Simulation summary

At the PBE level, NbGe2 (I4/mmm) shows a minimum optical phonon frequency ω_min at the Γ point (imaginary modes negative) of 155.5 cm^-1.
At the PBEsol level, a 2D sheet of ordered Sn₀.₅Ge₀.₅Te shows a minimum optical phonon frequency ω_min at the Γ point (imaginary modes negative) of 45.57 cm^-1.